Simulation summary

crystal & symmetry & system & functional & volume [Å^3/atom] \\
\hline
Ta$_{8}$Nb$_{2}$VMo & I4/mmm & - & PBEsol & 17 \\
InAl$_{5}$Sb$_{6}$ & Pm & (001) in-plane biaxial strain of +0.5% & PBEsol & 30 \\